| compound | space group | case | experiment | theory | remark | result |
|---|---|---|---|---|---|---|
| KTaO₃ | Pm-3m, No. 221 | ε_biax = -1% in the (110) plane | - | MACE-MPA-0 (machine-learned potential) | - | energy relative to the unstrained cell 2.947 meV/atom; mean in-plane stress, positive in tension -3.663 GPa |
| Li2HgSiSe3Te | Cc | - | - | r2SCAN | - | hole mass (harmonic mean over directions) 0.669 m_e; energy relative to the Cm order 0.805 meV/atom |
| Mn₈P₂Sb₅As | Cm, No. 8 | - | - | r2SCAN | doubtful: it includes the strain energy of another functional's geometry | formation energy -0.1 eV per atom |
| YNiIn | C2/m, No. 12 | - | - | PBEsol | - | lowest optical phonon at the zone centre (negative if imaginary) 81.96 cm⁻¹ |
| C₆H₁₄N₂ | P2₁/c, No. 14 | ε_biax = +0.75% in the (001) plane | - | r2SCAN+D3(BJ)-ATM | - | mean electron effective mass 1.27 electron masses |
| In2AlPAs2 | Imm2 | - | - | r2SCAN | - | theoretical band gap 1.0 eV |
| FePdS₂ | P-6m2, No. 187 | -1% uniaxial strain parallel to [0001] | - | LDA | - | density of states within about 0.2 eV of the Fermi level 0.804 states/eV per atom; mean Fermi velocity 2.981 10⁵ m/s; largest spin moment on one atom 0.000 μB; spin polarisation near the Fermi level -22.33 % |
| Cu₂ZnSnO₄ | P1, No. 1 | - | - | r2SCAN | - | formation energy -1.3 eV per atom |
| LaZr₂Ir₂ | I4/mmm, No. 139 | - | - | PBEsol | - | formation energy -0.7 eV per atom |
| GaAlNBi | P3m1, No. 156 | - | - | PET-MAD-S 1.6 (machine-learned potential) | - | volume 20 Å³ per atom |
| Hf₃PtS₄Te₄ | P2/m, No. 10 | ε_biax = +1% in the (100) plane | - | LDA | - | density of states within about 0.4 eV of the Fermi level 0.291 states/eV per atom |
| Cr₅B₃ | I4/mcm, No. 140 | ε_biax = +1.5% in the (001) plane | - | HISS | - | density of states within about 0.4 eV of the Fermi level 0.432 states/eV per atom; energy relative to the unstrained cell 8.326 meV/atom; mean in-plane stress, positive in tension 10.07 GPa |
| Cr₄NiGaC₂ | P-6m2, No. 187 | +1.5% uniaxial deformation along [11-20], cell otherwise fixed | - | r2SCAN | - | mean distance to the nearest neighbour 2.105 Å; shortest distance from Ni to its first shell of neighbours 2.540 Å; longest distance from Ni to its first shell of neighbours 2.867 Å |
| SrSnOSe₂ | P2₁2₁2₁, No. 19 | - | - | CAM-B3LYP | - | theoretical smallest direct gap 5.249 eV |
| MoSe₂ | P4₂/mnm, No. 136 | - | MoSe2 (P63/mmc): band gap 1.1 eV (indirect) | HSE12 | - | theoretical band gap 0.0 eV |
| TiAlO₃ | Pnma, No. 62 | -3% uniaxial strain parallel to [010] | - | PBEsol | - | net magnetic moment 0.2 μB per atom |
| Cs2TaBr6 | Fm-3m | - | - | SevenNet-l3i5 (machine-learned potential) | - | formation energy -1.5 eV per atom |
| Cu4Zn3 | Immm | - | - | HSE06 | - | density of states within about 0.2 eV of the Fermi level 0.232 states/eV per atom |
| CsTlNaYCl₆ | F-43m, No. 216 | - | - | PBEsol | doubtful; without LO-TO splitting | highest zone-center phonon frequency 294 cm⁻¹ |
| Zr4PSe5 | C2/m | +1.6% biaxial strain in the (001) plane | - | r2SCAN | - | density of states within about 0.2 eV of the Fermi level 0.349 states/eV per atom; energy relative to the unstrained cell 5.896 meV/atom; mean in-plane stress, positive in tension 2.440 GPa |
| NpPd₅Al₂ | I4/mmm, No. 139 | - | - | SevenNet-0 (machine-learned potential) | not the ground state | volume 16 Å³ per atom |
| Pb₃Ge₂O₇ | R-3c, No. 167 | - | - | r2SCAN | - | mean electron effective mass 0.81 electron masses |
| Ba2AgAu4Sb3 | P-4m2 | - | - | HSE06 | - | theoretical band gap 0.0 eV |
| WMoO6 | - | sheet, +1.6% biaxial strain in its plane | - | HSE06 | doubtful | ionization potential 9.4 eV |